First-principles data

formula, symmetry, method, lowest optical phonon frequency at Γ (imaginary shown as negative) [cm-1]
GaB2N2P, I-4m2, vdW-DF2, 160.9
BaCuZnSn, "R3m, rhombohedral", SevenNet-0 (machine-learned potential), 35.91